DFT results

Calculations on TiC (space group P-6m2) with WC (remark: doubtful) yield a mean Fermi velocity of 2.413 10⁵ m/s.
With PET-OMAD-S (machine-learned potential), we obtain for ordered Cd0.6Mg0.4S0.6Te0.4 (space group I-4m2) an elastic constant C44 of 18.74 GPa, a Poisson's ratio (Hill average) of 0.357, a longitudinal speed of sound in a polycrystal of 3.945 km/s, a transverse speed of sound in a polycrystal of 1.859 km/s and an elastic Debye temperature of 206.2 K.